1. brookite TiO2 with 1 substitutional Mg_Ti and 1 V_O in 16 formula units, lowest arrangement found, stress-free: r²SCAN+rVV10 (remark: this method missed its lab check; these methods wrongly put other TiO2 phases below rutile; the brookite cell's phonons weren't tested) energy relative to the rutile phase -9.2 meV per formula unit
2. α-PbO2 phase of TiO2 with 1 tin in place of titanium per 16 formula units, stress-free: HSE06 on r²SCAN+rVV10 geometries (remark: the same calculation in r2SCAN+rVV10 missed its lab check; these methods wrongly put other TiO2 phases below rutile; the α-PbO2-type cell's phonons weren't tested) energy relative to the rutile phase -11.3 meV per formula unit
3. anatase TiO2 with 1 Mg for Ti and 2 interstitial H in 16 formula units, lowest arrangement found, stress-free: LDA (remark: the same calculation in r2SCAN+rVV10 missed its lab check; the rutile cell can't hold a distortion that may lower it; these methods wrongly put other TiO2 phases below rutile) energy relative to the rutile phase -9.1 meV per formula unit
4. α-PbO2-type TiO2 with 1 Bi for Ti and 1 Ta for Ti in 8 formula units, lowest arrangement found, stress-free: HSE06 on r²SCAN+rVV10 geometries (remark: the same calculation in r2SCAN+rVV10 missed its lab check; the α-PbO2-type cell is partly reconstructed; these methods wrongly put other TiO2 phases below rutile; the α-PbO2-type cell's phonons weren't tested) energy relative to the rutile phase -55.2 meV per formula unit
5. α-PbO2-type TiO2 with 1 Sr for Ti and 2 F for O in 16 formula units, lowest arrangement found, stress-free: HSE06 on r²SCAN+rVV10 geometries (remark: the same calculation in r2SCAN+rVV10 missed its lab check; the rutile cell can't hold a distortion that may lower it; the α-PbO2-type cell is partly reconstructed; these methods wrongly put other TiO2 phases below rutile; the α-PbO2-type cell's phonons weren't tested) energy relative to the rutile phase -25.2 meV per formula unit
6. (Ga, Ta) co-doped anatase TiO2 (3 Ga_Ti + 3 Ta_Ti in 8 f.u.), one quasi-random cell, stress-free: r²SCAN+rVV10 (remark: this method missed its lab check; these methods wrongly put other TiO2 phases below rutile) energy relative to the rutile phase 103.6 meV per formula unit
7. anatase TiO2 supercell of 8 formula units with 4 O replaced by F and 1 Ti vacancy, lowest arrangement found, stress-free: PBEsol (remark: the same calculation in r2SCAN+rVV10 missed its lab check; these methods wrongly put other TiO2 phases below rutile) energy relative to the rutile phase -8.5 meV per formula unit
8. anatase-phase TiO2 with 1 Be substituted for Ti and 2 H inserted interstitially in a cell of 8 formula units, lowest arrangement found, stress-free: HSE06 on r²SCAN+rVV10 geometries (remark: the same calculation in r2SCAN+rVV10 missed its lab check; the rutile cell is partly reconstructed; these methods wrongly put other TiO2 phases below rutile) energy relative to the rutile phase 5.0 meV per formula unit